First-principles data

[PBE] MnRh₂Sb (I4/mmm, no. 139): site magnetic moment (max.) = 3.70 Bohr magnetons, Js = 0.80 T, abs((N_↑ − N_↓)/(N_↑ + N_↓)) at EF = 0.0 %, magnetic energy difference ΔE = E_other − EFM (lowest-energy other order) = 13 meV per magnetic atom